Computed values

Task: estimate the HSE06-D3(BJ)//r²SCAN+rVV10 result for the reaction O-[C4H12NSi]* + HfCp(NMe2)3 → O-Hf(C5H5)(NMe2)2* + [C4H12NSi]NMe2 (HfCp(NMe2)3 = (cyclopentadienyl)tris(dimethylamido)hafnium) at a full inhibitor layer of bis(dimethylamino)dimethylsilane (bound by SiMe2(NMe2)2 + H* → SiC4H12N* + C2H7N; 2.1 per nm²) on amorphous SiO2 film surface with an areal OH density of 4.1/nm² (1.45 nm² of surface per supercell) (remark: not checked against measurements; an unconfirmed saddle; one patch of a glass that a learned potential made; the slab has a lower form).
Answer: apparent barrier (transition state vs. separated reactants) 1.68 eV and activation barrier from the adsorbed state 2.53 eV